Computed values

Mo1 Nb1 (space group No. 129)
functional: r²SCAN
atomic volume: 16.7 Å3/atom

Ba2Ni7F18 (space group P-1)
functional: r2SCAN+U
electron effective mass at 6° from the a axis: 41 mₑ

Cl6 Cs2 K1 U1 (space group No. 225)
functional: r2SCAN+U
normalized first moment of the occupied U 5f projected density of states about the VBM: -0.12 eV
number of 3p electrons per chlorine atom in filled states: 5.6
normalized first moment of the occupied Cl 3p projected density of states about the VBM: -4.21 eV

Ca2 O9 V2 (space group No. 15)
functional: r²SCAN
m_h at 16° to the (100) plane normal: 2.1 mₑ
hole effective mass along [010]: 27 mₑ
m* of holes at 16° from the c-axis: 28 mₑ